Computed values

Q: What does HSE06 ΔSCF on r2SCAN geometries give for the Ta-Sn pair (Ta_Hf–Sn_Hf) in monoclinic HfO2 in P21/c, No. 14 (charge -1, atom: Ta with 7 O at 1.90 to 2.19 Å, part of the defect) (remark: such values missed their lab check, which had only other elements; the frozen core may make Ta's shifts 10 to 20% too large; less sure, as charge may have moved towards the hole)?
A: The core-level Ta 4f binding-energy shift (relative to Ta on Hf's site at charge +1) is -1.51 eV.

Task: estimate the r2SCAN ΔSCF result for the Ta-Si pair (Ta_Hf–Si_Hf) in HfZrO4 in Pc, No. 7 (polar orthorhombic phase, Hf and Zr in alternate (001) planes, charge -1, atom: Ta with 7 O at 1.93 to 2.19 Å, part of the defect) (remark: such values missed their lab check, which had only other elements; the frozen core may make Ta's shifts 10 to 20% too large; less sure, as charge may have moved towards the hole).
Answer: core-level Ta 4f binding-energy shift (relative to Ta on Hf's site at charge +1) -1.37 eV and final-state (screening) part of the Ta 4f shift (relative to Ta on Hf's site at charge +1) -0.50 eV